{"formula": "orthorhombic PdPtSi2 (100) surface", "sg": "Pmn21, orthorhombic", "case": "5.4 Å thick layer", "xc": "r²SCAN", "work function [eV]": 4.8}
{"formula": "Ta2AsP", "sg": "Imm2", "xc": "GGA-PBE", "average volume per atom [Å3/atom]": 17}
{"formula": "monoclinic HfMgO7Si2", "sg": "C2, monoclinic", "case": "substitutional B impurity at the Si site, 1 out of 6", "xc": "HSEsol", "calculated widest DOS gap near the Fermi level EF [eV]": 4.346, "calculated energy separation between the highest filled and lowest empty states [eV]": 1.836, "total magnetization of the cell [μ_B]": 1, "largest local magnetic moment (spin contribution) [μ_B]": 0.487}
{"formula": "B2 AlNi", "sg": "Pm-3m", "case": "(110) surface, 22.5 Å film", "xc": "PET-OMat-S (machine-learned potential)", "E_surf [J m-2]": 1.6}
{"formula": "CuPt-ordered InGaP2", "sg": "R3m", "case": "(11-20) surface, 4.1 Å film", "xc": "GGA-PBE", "E_surf [J m-2]": 0.5}
{"formula": "orthorhombic Pd3Pt2 (001) surface", "sg": "Immm, orthorhombic", "case": "7.0 Å thick layer", "xc": "GGA-PBE", "work function [eV]": 4.8}
{"formula": "AlGa3N2P2", "sg": "P3m1", "case": "neutral P vacancy (next to 3 Al and 1 Ga), under +2.4% of biaxial strain in the (0001) plane, 32-atom cell", "xc": "r2SCAN+D4", "near-Fermi-level density of states (DOS, window half-width ≈ 0.4 eV) [states/eV per atom]": 0.086}
{"formula": "tetragonal CGe3", "sg": "P-4m2, tetragonal", "xc": "MACE-MPA-0 (machine-learned potential)", "VRH shear modulus G [GPa]": 37.44, "VRH-averaged elastic modulus E [GPa]": 102.6, "ΔE_mix vs. Fd-3m C and Fd-3m Ge [meV per atom]": 417.9, "ν (Hill average)": 0.370, "polycrystalline P-wave velocity [km s⁻¹]": 5.639, "transverse wave speed cT in a polycrystalline solid [km s⁻¹]": 2.559}